Simulation summary

Al vacancy close to the Si3N4/Al0.25Ga0.75N interface for the two polar orientations of Al0.25Ga0.75N, 3.9 Å inside Al0.25Ga0.75N from its N-polar (000-1) interface with Si3N4 (interface 2), bonded to 4 N by TASK (remark: one site in one model; a metastable level in HSE06; the defect moves or rebonds away from this site; the same calculation in HSE06 missed its lab check) -> defect transition level (+3/+2) above E_V of Al0.25Ga0.75N 0.58 eV